DFT results

amorphous InGaZnO4 (cooled at 270 K/ps), O atom (bonded to 1 In, 1 Ga and 2 Zn at 1.85 to 2.45 Å), defect-free, quenched sample 3 by LAK on r²SCAN geometries (remark: such values missed their lab check; a learned potential made the glass) -> quadrupole coupling C_Q of ¹⁷O 2.28 MHz